compound, symmetry, expt., functional, result
C₇H₃NO₆U, "P2₁/c, No. 14", -, r2SCAN+rVV10, magnetization M 0.0 Bohr magnetons per atom
K4Au2BiAs, Amm2, -, r2SCAN+rVV10 shifted to the HSE06 gap, calculated onset–gap separation (E_onset − E_gap) 0.39 eV; photon energy at which the direct absorption coefficient reaches 10 μm⁻¹ 2.32 eV; direct absorption coefficient at 589 nm 2.6 per μm; ideal solar conversion efficiency of a 0.5 micron thick PV cell without phonon-assisted absorption 21.1 %
La₉In₂Sn, "P4/mmm, No. 123", -, DFT (r2SCAN), magnetization M 0.2 Bohr magnetons per atom
Ru₅Si₃, "Cm, No. 8", -, DFT (r2SCAN), magnetization M 0.0 Bohr magnetons per atom
Zr₃CS₃, "P2₁/m, No. 11", -, DFT (r2SCAN), real part of the dielectric function at 633 nm 5.7; imaginary relative permittivity (2nk) at 633 nm 7.1
FeCo₂, "C2/m, No. 12", -, DFT (r2SCAN), elastic tensor component C44 153 GPa; elastic tensor component C55 124 GPa; elastic tensor component C66 150 GPa; elastic tensor component C15 -39.4 GPa; elastic tensor component C25 0.0 GPa; elastic tensor component C35 37.6 GPa
Cs₂EuF₆, "P3̄m1, No. 164", -, DFT (r2SCAN), electron DOS effective mass 8.9 m_0; effective conduction band density of states (300 K) 6.7e+20 cm^-3; energy of the next same-spin conduction band above the lowest conduction band 0.10 eV; energy of the opposite-spin conduction band minimum above the CBM 3.67 eV; hole effective mass mh* 19 m_0; DOS effective mass m*_DOS (holes) 13 m_0
Pd₃BiSe, "Imma, No. 74", -, DFT (r2SCAN), number of electrons in occupied 4d states per Pd atom 9.3; barycentre of the filled part of the Pd 4d band referenced to the Fermi energy -2.85 eV; number of electrons in occupied 6s states per Bi atom 1.8; barycentre of the filled part of the Bi 6s band referenced to the Fermi energy -11.13 eV; number of electrons in occupied 6p states per Bi atom 2.9; barycentre of the filled part of the Bi 6p band referenced to the Fermi energy -3.34 eV
SiO2, Pmmn, "SiO2 (amorphous): electron mass = 0.5 m_e (film, tunnelling effective mass, thermally grown thin oxide, Fowler-Nordheim tunnelling)", DFT (r2SCAN), electron effective mass 0.63 m_0
Li5TcN4, Pmmn, -, r2SCAN shifted to the HSE06 gap, zero-frequency electronic refractive index 2.32; clamped-ion dielectric permittivity ε(∞) 5.38; refractive index at a wavelength of 589 nm 2.46; Δn(λ → ∞) 0.129; birefringence at 589 nm 0.152; Abbe number Vd 12
MgInGaSe₄, "I4̄, No. 82", -, r2SCAN+rVV10, elastic shear modulus 17.4 GPa; E 44.9 GPa; negative ratio of transverse to axial strain 0.29; mass per unit volume 4.62 g/cm³; bulk modulus 35.4 GPa; universal anisotropic index 1.5
Fe₇Sb₁₀O₁₈Cl₈, "P1̄, No. 2", -, r2SCAN+U+rVV10, average net Bader charge per Fe atom 1.45 e; average net Bader charge per Sb atom 1.95 e; average net Bader charge per O atom -1.31 e; average net Bader charge per Cl atom -0.74 e
YNi₁₂B₆, "R3̄m, No. 166", -, DFT (r2SCAN), incompressibility 214 GPa
C₇H₄Cl₅FOTi, "P2₁/c, No. 14", -, r2SCAN+rVV10, number of electrons in occupied 3d states per Ti atom 2.2; band center ε_3d − E_VBM of occupied Ti states -2.71 eV; number of electrons in occupied 1s states per H atom 0.7; band center ε_1s − E_VBM of occupied H states -5.33 eV; number of electrons in occupied 2p states per C atom 2.6; band center ε_2p − E_VBM of occupied C states -4.61 eV
Ac₃Ga₂CrO₉, "P3̄m1, No. 164", -, r2SCAN+U, shortest Ga–O bond length 1.97 Å; shortest Cr–O bond length 1.98 Å; shortest Ac–O bond length 2.78 Å
Y₆GeSe₃S₂, "C2/m, No. 12", -, DFT (r2SCAN), plasma frequency 4.04 eV; rms Fermi velocity ⟨v_F²⟩^(1/2) 6.45 ×10⁵ m/s; λ × ρ0 20.3 ×10⁻¹⁶ Ω m²; smallest principal plasma frequency 3.53 eV; maximum plasma frequency 4.30 eV; ρ0λ along the best axis 18.2 ×10⁻¹⁶ Ω m²
NaPuMoO4(SO4), I-4, -, DFT (r2SCAN), formation enthalpy -2.3 eV per atom
RbLi₂SeCl, "I4mm, No. 107", -, r2SCAN+rVV10 shifted to the HSE06 gap, photon energy at which the direct absorption coefficient reaches 1 μm⁻¹ 4.10 eV; calculated onset–gap separation (E_onset − E_gap) 0.20 eV; photon energy at which the direct absorption coefficient reaches 10 μm⁻¹ 5.48 eV; direct absorption coefficient at 589 nm 0.00 per μm; ideal solar conversion efficiency of a 0.5 micron thick PV cell without phonon-assisted absorption 0.0 %
2H-CuInO₂, "P6₃/mmc, No. 194", -, DFT (r2SCAN), average net Bader charge per Cu atom 0.57 e; average net Bader charge per In atom 1.96 e; average net Bader charge per O atom -1.27 e
AcZn₂VN₄, "I4̄2m, No. 121", -, DFT (r2SCAN), shortest V–N bond length 1.82 Å; shortest Zn–N bond length 2.09 Å; shortest Ac–N bond length 2.58 Å
MgZn₂Ga₅, "Immm, No. 71", -, DFT (r2SCAN), imaginary part of the interband dielectric function at 0.5 eV 134; imaginary part of the interband dielectric function at 0.75 eV 128; imaginary part of the interband dielectric function at 1 eV 103; imaginary part of the interband dielectric function at 1.25 eV 83; imaginary part of the interband dielectric function at 1.5 eV 54; imaginary part of the interband dielectric function at 2 eV 33
Na₂VOF₄, "C2/c, No. 15", -, r2SCAN+U, formation enthalpy -3.0 eV per atom
MgGaON, Pca21, -, r2SCAN shifted to the HSE06 gap, photon energy at which the direct absorption coefficient reaches 1 μm⁻¹ 3.51 eV; calculated onset–gap separation (E_onset − E_gap) 0.07 eV; photon energy at which the direct absorption coefficient reaches 10 μm⁻¹ 4.43 eV; direct absorption coefficient at 589 nm 0.00 per μm; ideal solar conversion efficiency of a 0.5 micron thick PV cell without phonon-assisted absorption 1.2 %
C14H8N4S2, P21/c, -, r2SCAN+rVV10, electron effective mass m* along a direction tilted 13° from the reciprocal axis a* 1.3 m_0; conduction-band effective mass at 13° from the c axis 3.4 m_0; b-axis electron effective mass 3.6 m_0
Ba₂Cu₄SnSb₃, "P4̄m2, No. 115", -, DFT (r2SCAN), number of electrons in occupied 5p states per Ba atom 6.0; barycentre of the filled part of the Ba 5p band referenced to the Fermi energy -13.49 eV; number of electrons in occupied 3d states per Cu atom 9.8; barycentre of the filled part of the Cu 3d band referenced to the Fermi energy -2.94 eV; number of electrons in occupied 5s states per Sn atom 1.7; barycentre of the filled part of the Sn 5s band referenced to the Fermi energy -6.98 eV
LaAg2Sn, Fm-3m, -, DFT (r2SCAN), unscreened Drude plasma energy 5.29 eV; lowest-energy plasmon 12.12 eV; negative of the ratio of the real to the imaginary part of the permittivity at 633 nm 0.42; solar energy absorption of an opaque layer 41 %; visible light transmission (VLT) through a 10 nm film 31 %; interband ε2 averaged over 800–2500 nm 21
EuCu₂Ge₂, "I4/mmm, No. 139", -, DFT (r2SCAN), average Bader volume per Eu atom 18.9 Å³; average Bader volume per Cu atom 14.6 Å³; average Bader volume per Ge atom 20.1 Å³
Na₃Cd₂PdO₆, "C2/m, No. 12", -, DFT (r2SCAN), average Bader volume per Na atom 8.0 Å³; average Bader volume per Cd atom 14.3 Å³; average Bader volume per Pd atom 10.9 Å³; average Bader volume per O atom 13.8 Å³
ZrCu₂Al₂, "I4/mmm, No. 139", -, DFT (r2SCAN), interband ε2 averaged over 800–2500 nm 28
Ca₃YMn₃O₃(BO₃)₄, "Pm, No. 6", -, r2SCAN+U, average net Bader charge per Ca atom 1.63 e; average net Bader charge per Y atom 2.30 e; average net Bader charge per Mn atom 1.85 e; average net Bader charge per B atom 2.41 e; average net Bader charge per O atom -1.49 e
Sr₂InGa₃, "Cm, No. 8", -, DFT (r2SCAN), real part of the dielectric function at 633 nm 10; imaginary relative permittivity (2nk) at 633 nm 28
Ruddlesden-Popper Ba₂PbO₄, -, -, DFT (r2SCAN), ab-plane hole mass 2.0 m_0; c-axis hole effective mass 2.2 m_0